HSE03 gives a neutral Bi interstitial in Ba3Bi4O12 (Im-3) (38-atom cell) a mean density of states in a window of roughly ±0.4 eV centred on EF of 0.069 states/eV per atom.

rev-vdW-DF2 gives Se8TeO3 (No. 5) (remark: doubtful: the cell and its end members may not have kept one structure) an excess enthalpy over a mechanical mixture of C2 Se2Te and C2 Se2O of 63.82 meV atom⁻¹.

PET-OMat-S (machine-learned potential) predicts that K substituting for Ba in BaMgAu2Al2 (No. 164) (site fraction 1/9) has a ΔE_sub of 1.08 eV.

BLYP predicts that neutral Cr on the Sn site in CrPd6Sn (No. 123) (32-atom supercell, referenced to the pure elements) (remark: doubtful: it includes the strain energy of another functional's geometry) has a ΔEf of 0.62 eV.

HSE gives the KTiS2 (11-20) surface (No. 160) (slab thickness = 7.1 Å) an IP of 2.57 eV.

GGA-PBEsol gives a 2D form of AuCoF6 (No. 2) (thickness 1 layer) an IP of 8.01 eV.

HSE06+D3(BJ) gives HfTaSe (No. 129) (remark: doubtful: it includes the strain energy of another functional's geometry) a ΔEf of -0.90 eV per atom.

HSE gives the (10-10) surface of V3Mo3Sb2 (R32) (6.1 Å film) a calculated bandgap energy of 0.00 eV.

HSE predicts that BaSr2In3 (No. 123) has a calculated bandgap energy of 0.00 eV.

HISS predicts that Ga substituting for Fe (next to 9 Fe and 3 Mn) in MnFe2Co2 (No. 156) (25% Ga-doped) has a mean density of states in a window of roughly ±0.4 eV centred on EF of 0.314 states/eV per atom, a spin polarization around the Fermi energy of -34.49 %, a cell spin magnetic moment of 25.69 μ_B and a highest spin moment of any atom of 4.253 μ_B.

ωB97X predicts that B substituting for C (site 1 of 4) in AgC6F5 (No. 63) (4.17% B-doped) has a calculated energy gap between occupied and unoccupied states of 6.027 eV, a cell spin magnetic moment of 1 μ_B and a highest spin moment of any atom of 0.215 μ_B.

r²SCAN predicts that Te substituting for Se (site 2 of 3) in Cd2Zn4S3Se3 (No. 25) (site fraction 1/6) has a ΔE_sub of 0.72 eV.

LDA gives ZrFeRhGa (F-43m) (remark: doubtful: it includes the strain energy of another functional's geometry) a ΔEf of -0.60 eV per atom.

MACE-MPA-0 (machine-learned potential) gives Sc2BiS (No. 166) a ΔEf of -1.22 eV per atom.

GGA-PBEsol gives V3CoNi2Si3 (P3m1) a mean density of states in a window of roughly ±0.4 eV centred on EF of 0.861 states/eV per atom.

HSE gives the YZr4Ru5 (110) surface (No. 123) (slab thickness = 9.2 Å) a calculated bandgap energy of 0.00 eV.